Computed values

Pr-doped tetragonal (P42/nmc) ZrO2 with Pr on 6.25% of cation sites and compensating vacancies on 1.56% of O sites, stress-free, one quasi-random Zr30Pr2O63 cell
functional: r2SCAN+rVV10
mean q_B(Pr): 2.22 e
mean q_B(Zr): 2.69 e
mean q_B(O): -1.35 e